Simulation summary

crystal & symmetry & functional & volume [Å³/atom] \\
\hline
orthorhombic GeMnNaO₄ & Cmcm & PBE+U & 12.0 \\